V₈Pt intermetallic [I4/mmm] by rMS-RPBEl => DOS near EF (about ±0.2 eV) 1.032 states/eV per atom